Simulation summary

- am-InGaZnO4, O atom (neighbours Zn at 1.91 Å (which has 4 O), In at 2.09 Å (5 O), In at 2.18 Å (6 O), In at 2.27 Å (6 O)), defect-free, quenched sample 4, 1 eV broadening, energy scale calibrated to ZnO's measured peak: r2SCAN with half a core hole (remark: not checked against measurements; a learned potential made the glass) X-ray absorption cross-section σ at O K-edge peak 1 of 3 1.36 Mb, O K-edge absorption cross section at the 2nd of 3 peaks 1.03 Mb, photoabsorption cross-section σ at the 3rd of 3 O K-edge peaks 0.82 Mb